Q: What does r²SCAN give for a Zn atom (bonded to 5 O; to 4 O without the defect; 1.53 Å from the defect) at an O vacancy (charge +2; the missing O was bonded to 2 In and 1 Zn; nearest metals Zn at 1.5 Å, In at 2.1 Å, Zn at 2.7 Å, In at 2.9 Å and Zn at 3.1 Å) in In-Zn-O in the amorphous phase (In:Zn at. ratio 2:1) (remark: such values missed their lab check; a learned potential made the glass)?
A: The quadrupole coupling C_Q of ⁶⁷Zn is 22.9 MHz and the field-gradient asymmetry η is 0.11.

Task: estimate the PBEsol ΔSCF on HSE06 geometries result for an O atom (bonded to 1 Zn at 1.94 Å and 2 Hf at 2.03 to 2.15 Å; 0.1 Å into the amorphous HfO2 from the interface) in a stack of amorphous In3GaZn2O8 with an amorphous HfO2 overlayer (remark: atoms' shifts narrowly missed their lab check; one small model of the interface).
Answer: core-level O 1s binding-energy shift (relative to the mean line inside the amorphous HfO2) -0.02 eV, initial-state part of the O 1s shift (relative to the mean line inside the amorphous HfO2) 0.10 eV and final-state (screening) part of the O 1s shift (relative to the mean line inside the amorphous HfO2) -0.12 eV

Task: estimate the r²SCAN result for La2O3 (P-3m1, #164) (A-type structure, [2-1-10] uniaxial tension, remaining stress components relaxed to zero).
Answer: transverse strain (along [01-10], at 1% tensile strain) -0.6 %, transverse strain (along [01-10], at 2.5% tensile strain) -1.4 % and transverse strain (along [01-10], at 5% tensile strain) -2.6 %

Q: What does HSE06 on r2SCAN geometries give for Cd-substituted 4H-SiC (P63mc, 2.78% of C atoms replaced, dopant density 1.3×10²¹ cm⁻³) (ordered array of neutral impurities on hexagonal (h) sites, 4 nearest-neighbor Si, pure host's r2SCAN lattice, local symmetry 3m, spin-orbit coupling neglected) (remark: not checked against measurements; another form is close in energy, and other methods may prefer it)?
A: The dopant scattering potential for holes (rms matrix element times cell volume, between states 0.79 Å⁻¹ apart and 0.27 eV from the band edge) is 70 eV Å³.